Calculated properties

DFT (r2SCAN) gives the Hf-Os-Al compound Hf2Os5Al3 (space group R-3m, #166) (nonmagnetic calculation) a modulus of rigidity (G) of 111 GPa and a Young's modulus E of 288 GPa.
hybrid DFT (HSE06) predicts that RuPtP4 (space group P21) has a theoretical electronic band gap of 1.04 eV.